At the DFT (PBEsol) level, Ge2Sb2Se2Te2S (space group Cm) (remark: doubtful: it includes the strain energy of another functional's geometry) shows an energy of mixing from Ge2Sb2Se2Te3 and Ge2Sb2Se2S3 in the Cm structure of 26.52 meV/atom.